Simulation summary

Zr<sub>2</sub>Cr<sub>2</sub>Si<sub>2</sub>C (space group C2/m); r2SCAN; density of states at the Fermi level 0.42 per eV per atom
Rb<sub>2</sub>Ce<sub>2</sub>ScS<sub>6</sub> (space group C2/m); r²SCAN+rVV10; density of states at the Fermi level 0.93 per eV per atom